Relaxed structures from a DFT study of an O vacancy near the interface of orthorhombic Hf0.5Zr0.5O2(100) on amorphous Al2O3

They can include metastable forms and reference structures, such as a clean host or a free molecule. Learned potentials proposed many of the starting structures, and made any amorphous part.

A periodic cell (Al54Hf25O180Zr25), relaxed in r2SCAN:
284
Lattice="11.3069 0 0 0.0483 11.343 0 0 0 24.4208" pbc="T T T"
O 6.283 1.477 0.105
O 1.336 3.407 0.144
O 3.645 8.209 0.079
O 4.467 10.788 0.108
O 4.612 4.294 0.259
O 10.037 10.074 0.322
O 6.869 8.684 0.36
O 10.954 6.453 0.507
O 1.785 10.984 0.541
O 9.056 2.248 0.557
Zr 6.453 10.877 0.881
Zr 4.112 6.39 1.026
Zr 1.896 1.652 1.123
Zr 8.797 4.291 1.09
Zr 11.101 8.348 1.215
Hf 5.529 2.931 1.436
Hf 1.021 5.066 1.414
Hf 3.253 9.704 1.429
Hf 9.862 0.626 1.544
Hf 7.617 7.392 1.679
O 3.764 1.776 1.822
O 10.588 4.032 2.042
O 1.549 8.552 2.037
O 8.176 10.92 1.984
O 6 6.254 2.093
O 0.405 1.146 2.485
O 7.309 3.417 2.514
O 2.748 5.619 2.526
O 9.462 7.977 2.47
O 5.082 10.164 2.487
O 8.406 5.684 2.738
O 3.852 7.966 2.723
O 6.05 1.202 2.757
O 1.596 3.4 2.759
O 10.616 10.271 2.821
O 0.346 6.397 3.074
O 2.639 10.898 3.128
O 9.38 1.723 3.236
O 4.88 3.971 3.174
O 7.133 8.595 3.262
Zr 4.341 0.617 3.723
Zr 11.122 2.887 3.765
Zr 6.576 5.122 3.792
Zr 2.106 7.41 3.779
Zr 8.868 9.725 3.784
Hf 7.535 1.842 4.076
Hf 3.065 4.083 4.085
Hf 9.886 6.366 4.1
Hf 5.292 8.66 4.101
Hf 0.825 10.899 4.092
O 3.166 2.017 4.607
O 5.414 6.582 4.637
O 0.927 8.852 4.633
O 9.994 4.343 4.655
O 7.723 11.134 4.667
O 0.144 1.278 5.125
O 2.405 5.814 5.123
O 9.22 8.104 5.123
O 4.677 10.388 5.146
O 6.925 3.551 5.157
O 8.081 5.845 5.35
O 5.799 1.301 5.398
O 1.302 3.549 5.394
O 3.549 8.12 5.38
O 10.349 10.378 5.417
O 8.836 2.036 5.84
O 4.326 4.273 5.83
O 11.132 6.56 5.813
O 2.081 11.073 5.844
O 6.577 8.834 5.854
Zr 1.95 1.789 6.401
Zr 8.735 4.094 6.407
Zr 4.23 6.35 6.397
Zr 11.011 8.633 6.411
Zr 6.502 10.9 6.418
Hf 9.974 0.628 6.728
Hf 5.488 2.875 6.744
Hf 0.97 5.132 6.726
Hf 7.764 7.422 6.714
Hf 3.263 9.691 6.756
O 6.083 6.236 7.232
O 3.783 1.706 7.301
O 10.577 3.978 7.298
O 1.543 8.569 7.291
O 8.321 10.813 7.321
O 0.454 1.111 7.737
O 2.74 5.654 7.71
O 7.26 3.407 7.762
O 9.533 7.945 7.776
O 5.05 10.196 7.829
O 8.455 5.671 7.986
O 3.911 7.949 8.005
O 10.657 10.2 8.027
O 6.147 1.149 8.056
O 1.614 3.388 8.054
O 9.401 1.756 8.494
O 4.898 3.973 8.493
O 0.383 6.277 8.457
O 7.173 8.494 8.472
O 2.687 10.798 8.509
Zr 6.63 5.156 9.019
Zr 2.131 7.377 9.015
Zr 4.392 0.578 9.067
Zr 11.111 2.863 9.059
Zr 8.85 9.707 9.096
Hf 0.825 10.817 9.303
Hf 7.608 1.849 9.431
Hf 3.102 4.001 9.371
Hf 9.891 6.389 9.358
Hf 5.391 8.578 9.416
O 5.373 6.532 9.824
O 3.189 1.965 9.943
O 0.936 8.805 9.915
O 10.063 4.361 10.001
O 7.717 11.172 9.983
O 2.451 5.724 10.249
O 0.195 1.187 10.315
O 7.015 3.583 10.367
O 9.315 8.109 10.431
O 4.747 10.328 10.533
O 8.067 5.888 10.555
O 10.31 10.435 10.641
O 5.739 1.344 10.74
O 1.307 3.476 10.733
O 3.529 8.061 10.672
O 6.801 8.896 11.017
O 8.89 2.013 11.182
O 4.367 4.225 11.227
O 11.133 6.601 11.189
O 2.11 10.907 11.205
Zr 1.878 1.548 11.548
Zr 4.113 6.271 11.646
Zr 8.628 4.163 11.675
Zr 11.077 8.755 11.662
Zr 6.526 10.863 11.729
Hf 0.807 5.049 11.907
Hf 7.898 7.421 11.973
Hf 3.404 9.538 12.127
Hf 10.011 0.609 12.189
Hf 5.342 2.743 12.232
O 5.923 6.842 12.337
O 10.46 4.114 12.673
O 2.364 5.915 12.745
O 8.456 10.673 12.726
O 3.434 1.961 12.767
O 1.521 8.531 12.801
O 0.386 1.632 12.953
O 7.102 3.393 12.993
O 8.333 5.713 13.116
O 9.695 8.083 13.147
O 11.131 10.356 13.13
O 5.218 9.793 13.199
O 6.138 0.923 13.252
O 3.829 7.7 13.437
O 7.402 8.26 13.847
O 9.418 1.968 13.933
O 1.378 3.854 13.931
Al 5.641 7.8 13.894
O 2.885 10.443 13.916
Al 10.964 2.97 13.967
O 4.43 3.802 14.12
Al 2.126 7.155 14.06
Al 8.692 9.507 14.104
Al 2.911 2.894 14.191
Al 1.215 9.914 14.21
Al 7.903 2.717 14.396
O 0.332 6.362 14.473
Al 7.696 5.746 14.765
O 5.942 6.083 14.784
Al 10.204 7.353 14.756
Al 6.419 0.331 14.882
Al 4.228 9.946 15.027
Al 4.493 5.17 15.194
O 1.604 8.419 15.3
O 7.809 10.559 15.294
O 8.083 4.141 15.439
Al 0.982 4.953 15.415
O 2.78 5.81 15.358
O 10.06 9.053 15.418
O 5.279 8.515 15.494
O 6.995 1.815 15.561
O 2.41 2.079 15.562
O 10.809 3.869 15.602
O 8.948 6.593 15.746
O 0.801 10.977 15.654
O 5.09 11.3 15.845
Al 1.727 0.881 16.523
O 3.245 9.931 16.547
Al 11.038 9.966 16.602
Al 9.371 3.989 16.666
O 4.473 4.855 16.942
Al 6.142 8.121 16.992
Al 2.231 8.619 16.966
Al 8.232 10.297 16.994
O 1.194 5.21 17.229
Al 7.339 1.954 17.262
O 9.09 2.323 17.285
O 7.883 8.614 17.33
O 6.671 6.433 17.396
Al 2.953 5.637 17.482
Al 4.375 10.944 17.535
O 9.843 10.916 17.463
O 0.535 1.41 17.745
Al 8.569 6.873 17.69
O 7.309 0.259 17.824
O 3.116 7.357 17.771
O 0.731 9.152 17.816
O 2.861 0.641 17.882
Al 5.963 4.844 17.904
O 5.367 9.364 17.929
O 6.458 3.185 18.008
O 8.96 5.061 18.001
Al 10.177 1.228 18.171
O 10.353 7.119 18.267
Al 0.256 5.833 18.611
O 5.076 0.102 19.122
Al 1.703 1.085 19.192
O 3.12 5.323 19.299
Al 0.057 8.319 19.304
O 1.237 6.987 19.508
Al 6.955 0.004 19.566
Al 5.028 9.238 19.633
O 10.854 4.692 19.744
O 5.853 4.947 19.659
O 7.987 6.822 19.692
O 10.191 2.064 19.775
O 1.677 2.826 19.784
Al 3.094 7.235 19.778
O 3.231 9.189 19.8
Al 9.045 5.116 19.942
O 5.014 7.475 19.893
O 0.579 11.195 19.94
O 8.768 0.126 20.113
O 9.825 8.926 20.102
O 4.446 2.781 20.223
Al 3.071 3.858 20.241
O 6.809 1.59 20.341
O 8.129 3.675 20.337
Al 0.07 3.172 20.412
Al 6.268 3.337 20.353
Al 6.328 6.445 20.367
O 6.519 9.869 20.421
Al 4.494 1.037 20.49
O 2.795 0.538 20.552
Al 10.317 10.605 20.606
Al 8.594 1.935 20.659
Al 2.114 10.22 20.758
O 0.828 8.964 20.944
Al 8.914 7.703 21.096
O 9.397 6.022 21.499
O 3.091 7.18 21.793
O 2.56 4.289 21.949
O 5.055 0.247 21.996
O 6.626 6.057 22.034
O 0.178 2.806 22.14
O 6.084 3.385 22.203
O 7.717 8.539 22.206
Al 6.234 9.98 22.194
O 8.704 2.04 22.441
Al 0.386 8.116 22.394
O 2.825 10.039 22.426
O 10.372 10.644 22.361
O 0.514 6.359 22.455
Al 2.186 5.918 22.645
Al 3.923 8.55 22.736
O 9.945 8.064 22.774
Al 1.786 2.981 22.908
Al 3.651 0.115 23.083
Al 10.066 6.073 23.216
Al 9.014 9.696 23.207
Al 7.172 2.427 23.3
Al 5.876 4.82 23.315
Al 6.892 7.359 23.327
O 2.709 1.579 23.38
Al 10.153 2.517 23.446
O 7.482 10.714 23.36
O 9.916 4.319 23.736
Al 0.29 10.705 23.824
O 0.801 8.949 23.853
O 5.473 6.481 23.967
O 11.128 1.103 24.224
O 8.306 6.458 24.332
O 7.084 3.919 24.365
O 2.36 5.85 24.394

A periodic cell (Al54Hf25O180Zr25, charge +1, net moment 1 μB), relaxed in r2SCAN:
284
Lattice="11.3069 0 0 0.0483 11.343 0 0 0 24.4208" pbc="T T T"
O 6.218 1.533 0.084
O 1.376 3.402 0.132
O 3.652 8.203 0.077
O 4.532 10.713 0.056
O 4.628 4.389 0.246
O 7.558 8.636 0.179
O 10.095 10.068 0.406
O 9.036 2.205 0.539
O 10.983 6.428 0.51
O 1.838 10.975 0.505
Zr 4.149 6.386 1.02
Zr 6.443 11.063 0.972
Zr 1.916 1.652 1.116
Zr 8.829 4.26 1.08
Zr 11.135 8.306 1.242
Hf 5.539 2.997 1.447
Hf 1.052 5.058 1.412
Hf 3.279 9.726 1.449
Hf 9.896 0.625 1.563
Hf 7.677 7.336 1.69
O 3.793 1.782 1.794
O 10.621 4.017 2.032
O 1.586 8.572 2.036
O 8.194 10.943 1.976
O 6.02 6.253 2.128
O 0.443 1.138 2.49
O 7.321 3.422 2.518
O 2.788 5.634 2.518
O 9.495 7.953 2.499
O 5.112 10.203 2.466
O 6.077 1.21 2.71
O 8.442 5.669 2.736
O 3.889 7.99 2.713
O 1.627 3.408 2.755
O 10.614 10.287 2.868
O 0.379 6.414 3.059
O 2.667 10.909 3.123
O 9.407 1.745 3.234
O 4.893 3.976 3.176
O 7.137 8.602 3.185
Zr 4.357 0.638 3.736
Zr 11.151 2.893 3.77
Zr 6.602 5.13 3.819
Zr 2.139 7.423 3.781
Zr 8.879 9.717 3.796
Hf 7.568 1.852 4.081
Hf 3.078 4.097 4.096
Hf 9.921 6.367 4.111
Hf 5.324 8.66 4.107
Hf 0.843 10.903 4.108
O 3.181 2.026 4.6
O 5.442 6.598 4.646
O 0.951 8.854 4.633
O 7.735 11.142 4.649
O 10.021 4.344 4.653
O 0.158 1.284 5.128
O 2.42 5.827 5.12
O 9.233 8.104 5.124
O 4.698 10.395 5.13
O 6.945 3.551 5.159
O 8.104 5.845 5.347
O 5.811 1.311 5.374
O 1.325 3.556 5.394
O 3.574 8.127 5.374
O 10.37 10.377 5.433
O 8.846 2.034 5.834
O 4.348 4.284 5.823
O 11.152 6.564 5.811
O 6.617 8.847 5.823
O 2.104 11.082 5.84
Zr 1.959 1.795 6.412
Zr 8.753 4.095 6.416
Zr 4.243 6.358 6.407
Zr 11.025 8.636 6.423
Zr 6.514 10.911 6.415
Hf 9.988 0.629 6.737
Hf 5.5 2.88 6.747
Hf 0.983 5.135 6.735
Hf 7.781 7.425 6.72
Hf 3.276 9.696 6.758
O 6.098 6.243 7.228
O 3.797 1.711 7.293
O 10.593 3.978 7.295
O 1.558 8.577 7.291
O 8.33 10.817 7.313
O 0.468 1.111 7.739
O 2.753 5.657 7.71
O 7.271 3.411 7.757
O 9.546 7.947 7.777
O 5.064 10.199 7.814
O 6.158 1.153 8.043
O 8.468 5.674 7.983
O 3.921 7.952 8.001
O 10.665 10.204 8.033
O 1.625 3.391 8.055
O 9.411 1.761 8.489
O 4.906 3.975 8.486
O 0.393 6.282 8.453
O 7.179 8.499 8.46
O 2.698 10.801 8.505
Zr 6.64 5.159 9.02
Zr 2.14 7.38 9.021
Zr 4.402 0.58 9.067
Zr 11.121 2.864 9.066
Zr 8.857 9.71 9.099
Hf 0.837 10.817 9.309
Hf 7.617 1.851 9.431
Hf 3.114 4 9.378
Hf 9.901 6.39 9.364
Hf 5.4 8.576 9.418
O 5.379 6.532 9.82
O 3.194 1.961 9.941
O 0.94 8.804 9.914
O 10.072 4.363 9.999
O 7.718 11.172 9.976
O 2.454 5.724 10.249
O 0.199 1.188 10.312
O 7.025 3.587 10.356
O 9.316 8.111 10.428
O 4.748 10.329 10.523
O 8.073 5.89 10.552
O 10.312 10.436 10.641
O 5.743 1.349 10.731
O 1.313 3.476 10.735
O 3.534 8.059 10.67
O 6.804 8.896 11.011
O 8.892 2.013 11.176
O 4.369 4.223 11.223
O 11.134 6.601 11.188
O 2.109 10.907 11.2
Zr 1.877 1.548 11.552
Zr 4.111 6.269 11.648
Zr 8.627 4.163 11.673
Zr 11.075 8.755 11.662
Zr 6.524 10.864 11.722
Hf 0.805 5.047 11.909
Hf 7.897 7.421 11.972
Hf 3.399 9.537 12.124
Hf 10.007 0.608 12.19
Hf 5.333 2.737 12.236
O 5.92 6.845 12.334
O 10.457 4.112 12.67
O 2.364 5.912 12.749
O 8.45 10.675 12.721
O 3.428 1.96 12.774
O 1.517 8.53 12.799
O 0.383 1.63 12.954
O 7.096 3.393 12.985
O 8.329 5.713 13.114
O 9.69 8.085 13.145
O 11.123 10.354 13.13
O 6.126 0.921 13.242
O 5.212 9.793 13.192
O 3.822 7.702 13.437
O 7.396 8.258 13.846
O 9.41 1.968 13.929
O 1.37 3.856 13.933
Al 5.635 7.802 13.889
O 2.875 10.444 13.91
Al 10.958 2.969 13.965
O 4.419 3.804 14.122
Al 2.115 7.157 14.058
Al 8.683 9.509 14.099
Al 2.901 2.894 14.198
Al 1.206 9.915 14.209
Al 7.896 2.72 14.389
O 0.319 6.361 14.467
Al 7.685 5.747 14.758
O 5.932 6.086 14.784
Al 10.193 7.354 14.753
Al 6.404 0.333 14.872
Al 4.217 9.944 15.017
Al 4.482 5.173 15.194
O 1.584 8.418 15.3
O 7.794 10.562 15.285
O 8.068 4.143 15.435
Al 0.965 4.955 15.413
O 2.765 5.814 15.369
O 10.042 9.053 15.42
O 6.972 1.822 15.545
O 5.272 8.52 15.486
O 2.395 2.086 15.573
O 10.797 3.869 15.599
O 8.936 6.592 15.748
O 0.785 10.977 15.653
O 5.074 11.303 15.835
Al 1.7 0.885 16.521
O 3.232 9.926 16.535
Al 11.023 9.967 16.603
Al 9.359 3.996 16.658
O 4.455 4.86 16.944
Al 6.132 8.124 16.979
Al 2.212 8.622 16.963
Al 8.219 10.299 16.981
Al 7.318 1.972 17.242
O 1.166 5.221 17.231
O 9.071 2.329 17.269
O 7.866 8.62 17.33
O 6.651 6.438 17.401
Al 2.929 5.641 17.467
O 9.824 10.914 17.465
Al 4.348 10.955 17.511
Al 8.551 6.872 17.68
O 7.301 0.274 17.805
O 0.509 1.4 17.751
O 3.099 7.362 17.782
O 0.716 9.157 17.824
O 2.823 0.624 17.884
Al 5.941 4.849 17.907
O 5.342 9.36 17.921
O 6.44 3.191 18.011
O 8.953 5.062 18.002
Al 10.147 1.23 18.155
O 10.324 7.127 18.281
Al 0.223 5.833 18.616
O 5.051 0.132 19.084
Al 1.669 1.076 19.193
O 3.095 5.327 19.294
Al 11.337 8.325 19.309
Al 6.918 0.028 19.528
O 1.208 6.988 19.511
Al 4.986 9.237 19.608
O 5.816 4.956 19.664
O 7.954 6.813 19.688
O 10.149 2.058 19.762
O 1.649 2.82 19.77
O 10.83 4.693 19.767
Al 3.055 7.226 19.759
O 3.197 9.185 19.814
Al 9.018 5.116 19.944
O 4.987 7.497 19.97
O 0.538 11.194 19.989
O 8.715 0.118 20.145
O 9.802 8.928 20.125
O 4.414 2.784 20.242
Al 3.036 3.858 20.23
O 6.763 1.593 20.349
O 8.095 3.677 20.339
Al 0.041 3.155 20.403
Al 6.234 3.348 20.366
Al 6.306 6.443 20.384
O 6.459 9.902 20.394
O 2.774 0.529 20.549
Al 4.47 1.036 20.471
Al 8.557 1.934 20.652
Al 2.059 10.224 20.745
Al 10.257 10.606 20.677
O 0.801 8.947 20.968
Al 8.856 7.721 21.07
O 9.343 6.036 21.512
O 3.043 7.146 21.8
O 2.507 4.284 21.936
O 5.04 0.192 21.973
O 6.612 5.997 22.046
O 0.174 2.743 22.123
O 7.551 8.5 22.097
Al 6.349 10.118 22.146
O 6.064 3.391 22.22
O 8.687 2.036 22.429
O 0.449 6.371 22.45
Al 0.249 8.13 22.401
O 2.81 10.039 22.413
O 10.313 10.576 22.434
Al 2.109 5.894 22.643
O 9.818 8.043 22.841
Al 3.667 8.51 22.767
Al 1.777 2.95 22.889
Al 3.654 0.101 23.097
Al 10.053 6.007 23.228
Al 7.171 2.449 23.296
Al 5.894 4.846 23.333
Al 7.135 7.227 23.319
O 2.741 1.576 23.367
Al 10.151 2.463 23.43
O 7.456 10.777 23.378
Al 8.886 9.594 23.461
O 9.968 4.25 23.726
O 0.792 8.915 23.844
Al 0.264 10.677 23.834
O 5.653 6.601 24.065
O 11.151 1.091 24.237
O 8.395 6.236 24.349
O 7.071 3.912 24.385
O 2.37 5.867 24.381

A periodic cell (Al54Hf25O180Zr25), relaxed in r2SCAN:
284
Lattice="11.3069 0 0 0.0483 11.343 0 0 0 24.4208" pbc="T T T"
O 6.28 1.49 0.089
O 3.633 8.172 0.144
O 4.462 10.741 0.067
O 1.253 3.437 0.158
O 4.668 4.372 0.274
O 6.852 8.634 0.347
O 9.95 10.032 0.325
O 10.942 6.487 0.518
O 9.116 2.234 0.554
O 1.876 11.033 0.616
Zr 6.451 10.895 0.88
Zr 8.807 4.288 1.073
Zr 4.105 6.359 1.104
Zr 1.91 1.714 1.158
Zr 11.089 8.442 1.187
Hf 5.544 2.937 1.435
Hf 0.983 5.104 1.421
Hf 3.264 9.708 1.449
Hf 9.915 0.559 1.476
Hf 7.649 7.413 1.697
O 3.786 1.802 1.856
O 6.017 6.256 2.015
O 8.171 10.916 1.98
O 10.572 4.051 2.057
O 1.544 8.565 2.051
O 0.411 1.138 2.484
O 7.314 3.415 2.49
O 2.736 5.628 2.53
O 9.485 7.969 2.498
O 5.092 10.171 2.487
O 6.063 1.208 2.745
O 8.399 5.686 2.739
O 1.593 3.4 2.758
O 3.856 7.957 2.757
O 10.64 10.253 2.795
O 0.358 6.367 3.116
O 9.392 1.687 3.212
O 4.878 4.006 3.154
O 2.667 10.885 3.178
O 7.136 8.597 3.27
Zr 4.356 0.627 3.735
Zr 11.103 2.876 3.755
Zr 6.583 5.121 3.787
Zr 2.092 7.424 3.79
Zr 8.88 9.734 3.779
Hf 7.563 1.83 4.056
Hf 3.06 4.085 4.091
Hf 9.886 6.37 4.103
Hf 5.295 8.669 4.113
Hf 0.838 10.906 4.092
O 3.177 2.027 4.615
O 5.426 6.583 4.616
O 0.925 8.861 4.647
O 9.988 4.338 4.655
O 7.719 11.128 4.665
O 0.154 1.282 5.127
O 6.937 3.552 5.132
O 2.413 5.818 5.125
O 9.219 8.114 5.132
O 4.683 10.396 5.159
O 5.808 1.305 5.393
O 1.306 3.554 5.395
O 8.084 5.849 5.352
O 3.556 8.123 5.391
O 10.348 10.388 5.402
O 8.843 2.035 5.829
O 4.338 4.279 5.819
O 11.129 6.566 5.822
O 6.572 8.834 5.863
O 2.078 11.078 5.857
Zr 1.951 1.796 6.405
Zr 8.739 4.097 6.402
Zr 4.234 6.354 6.396
Zr 11.008 8.641 6.415
Zr 6.504 10.904 6.422
Hf 9.98 0.632 6.727
Hf 5.492 2.877 6.737
Hf 0.971 5.137 6.726
Hf 7.769 7.427 6.717
Hf 3.264 9.696 6.763
O 6.085 6.24 7.228
O 3.788 1.712 7.301
O 10.579 3.981 7.296
O 1.543 8.572 7.295
O 8.326 10.816 7.319
O 0.455 1.118 7.741
O 2.746 5.659 7.707
O 7.259 3.41 7.751
O 9.537 7.95 7.784
O 5.053 10.201 7.836
O 8.457 5.675 7.986
O 3.912 7.954 8.01
O 10.661 10.206 8.022
O 6.151 1.153 8.053
O 1.617 3.394 8.054
O 9.402 1.762 8.49
O 4.899 3.978 8.487
O 0.387 6.276 8.462
O 7.176 8.498 8.475
O 2.689 10.804 8.515
Zr 6.63 5.161 9.016
Zr 2.133 7.382 9.018
Zr 4.395 0.584 9.069
Zr 11.112 2.87 9.059
Zr 8.852 9.712 9.097
Hf 0.827 10.822 9.305
Hf 7.611 1.852 9.429
Hf 3.105 4.007 9.37
Hf 9.892 6.392 9.361
Hf 5.392 8.585 9.419
O 5.378 6.537 9.825
O 3.188 1.97 9.942
O 0.936 8.81 9.916
O 10.06 4.364 9.999
O 7.716 11.175 9.982
O 2.455 5.729 10.248
O 0.195 1.192 10.315
O 7.016 3.587 10.362
O 9.314 8.114 10.433
O 4.747 10.335 10.537
O 8.066 5.893 10.556
O 10.31 10.44 10.639
O 5.74 1.35 10.739
O 1.306 3.483 10.732
O 3.533 8.066 10.677
O 6.8 8.901 11.022
O 8.887 2.015 11.182
O 4.372 4.232 11.222
O 11.132 6.606 11.191
O 2.111 10.913 11.207
Zr 1.876 1.553 11.548
Zr 4.117 6.276 11.647
Zr 8.626 4.169 11.675
Zr 11.075 8.759 11.662
Zr 6.528 10.868 11.731
Hf 0.808 5.053 11.91
Hf 7.898 7.427 11.976
Hf 3.406 9.545 12.13
Hf 10.01 0.615 12.191
Hf 5.345 2.75 12.226
O 5.924 6.845 12.345
O 10.454 4.119 12.668
O 2.366 5.931 12.74
O 8.456 10.679 12.728
O 3.435 1.98 12.76
O 1.522 8.538 12.8
O 0.384 1.642 12.955
O 7.101 3.401 12.994
O 8.333 5.719 13.12
O 9.695 8.088 13.149
O 11.13 10.361 13.126
O 5.219 9.804 13.205
O 6.143 0.933 13.253
O 3.832 7.713 13.446
O 7.403 8.267 13.848
O 9.414 1.976 13.935
O 1.367 3.886 13.907
Al 5.645 7.801 13.904
O 2.884 10.45 13.918
Al 10.961 2.982 13.966
O 4.427 3.826 14.115
Al 2.126 7.161 14.06
Al 8.691 9.513 14.108
Al 2.904 2.932 14.166
Al 1.214 9.913 14.204
Al 7.896 2.719 14.398
O 0.328 6.367 14.477
Al 7.696 5.748 14.768
O 5.944 6.089 14.794
Al 10.2 7.356 14.759
Al 6.415 0.335 14.883
Al 4.229 9.94 15.026
Al 4.489 5.184 15.203
O 1.597 8.42 15.297
O 7.808 10.567 15.298
O 8.079 4.143 15.443
Al 0.985 4.963 15.42
O 2.779 5.825 15.358
O 10.054 9.056 15.421
O 2.367 2.129 15.526
O 5.291 8.52 15.504
O 6.98 1.824 15.567
O 10.81 3.876 15.604
O 0.792 10.977 15.643
O 8.942 6.598 15.753
O 5.086 11.298 15.842
Al 1.697 0.913 16.468
O 3.252 9.908 16.545
Al 11.038 9.965 16.603
Al 9.369 3.987 16.668
O 4.47 4.864 16.953
Al 6.131 8.129 17.015
Al 2.228 8.609 16.961
Al 8.228 10.302 16.999
O 1.204 5.218 17.238
Al 7.325 1.955 17.27
O 9.076 2.324 17.288
O 7.873 8.621 17.344
O 6.661 6.439 17.415
Al 2.958 5.65 17.516
O 9.841 10.917 17.461
Al 4.36 10.953 17.522
O 0.511 1.45 17.693
Al 8.566 6.873 17.698
O 7.302 0.26 17.833
O 2.843 0.661 17.799
O 3.113 7.374 17.81
O 0.73 9.14 17.812
Al 5.96 4.845 17.917
O 6.44 3.173 18.045
O 8.941 5.055 18.002
O 5.335 9.353 17.964
Al 10.169 1.227 18.169
O 10.357 7.106 18.267
Al 0.259 5.824 18.623
O 5.068 0.126 19.096
Al 1.685 1.119 19.107
O 3.127 5.329 19.322
Al 0.057 8.311 19.305
O 1.234 6.974 19.534
Al 6.97 11.34 19.577
O 1.657 2.852 19.736
O 10.841 4.678 19.738
O 5.85 4.954 19.672
O 7.996 6.817 19.693
Al 4.985 9.245 19.669
O 10.175 2.055 19.777
Al 3.085 7.24 19.836
Al 9.037 5.099 19.942
O 5.014 7.482 19.948
O 0.523 11.208 19.858
O 3.212 9.211 19.953
O 8.733 0.12 20.107
O 9.812 8.922 20.076
O 4.431 2.778 20.225
Al 3.054 3.851 20.243
Al 6.247 3.322 20.334
O 8.111 3.655 20.329
O 2.771 0.571 20.406
O 6.769 1.564 20.403
Al 0.064 3.16 20.406
Al 6.348 6.447 20.372
Al 4.454 1.026 20.477
O 6.454 9.889 20.47
Al 10.284 10.602 20.583
Al 8.576 1.919 20.665
Al 1.993 10.326 20.744
O 0.811 8.961 20.931
Al 8.938 7.697 21.095
O 9.415 6.01 21.493
O 3.158 7.089 21.838
O 4.865 0.132 21.987
O 2.541 4.274 21.95
O 6.697 6.037 22.039
O 0.19 2.791 22.132
O 6.058 3.39 22.192
O 7.746 8.534 22.199
Al 6.147 9.976 22.236
O 10.373 10.638 22.334
O 8.707 2.042 22.444
Al 0.396 8.129 22.401
O 0.531 6.367 22.458
O 2.091 10.704 22.492
Al 2.177 5.883 22.669
O 9.961 8.046 22.769
Al 1.772 3.004 22.944
Al 4.334 8.001 22.913
Al 3.506 0.154 23.155
Al 10.101 6.074 23.206
Al 9.033 9.722 23.192
Al 7.164 2.44 23.276
Al 5.873 4.83 23.281
Al 6.992 7.34 23.332
Al 10.178 2.5 23.445
O 7.429 10.7 23.358
O 2.819 1.741 23.512
Al 0.623 10.769 23.586
O 9.929 4.321 23.729
O 5.31 6.584 23.762
O 0.817 8.954 23.866
O 11.191 1.06 24.18
O 7.093 3.928 24.335
O 8.286 6.432 24.344
O 2.366 5.827 24.411
